{"formula": "Nb2Mo2O11", "sg": "P-1", "case": "interstitial Li atom (Li_i)", "xc": "DFT-r2SCAN", "volume that one added Li atom takes up [Å³]": 1.8, "change of the cell's net moment with one Li atom added [μB]": 0.95}
{"formula": "NbVO5", "sg": "Pnma", "case": "interstitial Li atom (Li_i)", "xc": "DFT-r2SCAN", "volume that one added Li atom takes up [Å³]": -7.3, "change of the cell's net moment with one Li atom added [μB]": 0.00}